Crystal & Symmetry & Case & Functional & Density of states within about 0.2 eV of the Fermi energy [states/eV per atom] \\
\hline
V6AsN2 & P312 & - & LDA & 0.756 \\
InGaPSb & P3m1, no. 156 & +2% biaxial strain in the (0001) plane & r2SCAN+D3(BJ) & 0.128 \\